rock-salt lanthanum monotelluride, (110) facet, 13.6-Å-thick slab; r2SCAN meta-GGA (remark: doubtful); density of states within about 0.2 eV of the Fermi level: 0.651 states/eV per atom
alpha-Sr2VO4 (space group I4/mmm); DFT (PBE); lattice constant a: 3.827 Å; lattice constant c: 12.75 Å; density: 5.161 g/cm³; mean distance to the nearest neighbour: 2.110 Å; shortest distance between two atoms: 1.913 Å [experimental value: a = 3.837, c = 12.576 Å (K2NiF4 type, powder, X-ray and neutron diffraction)]
MnFeTa2O8 (space group Cm); DFT (PBEsol); magnetic moment: 0.7 μB/atom
InAuPdSn (space group P3m1), (11-20) surface, 6.3 Å film; DFT (PBEsol); density of states within about 0.2 eV of the Fermi level: 0.513 states/eV per atom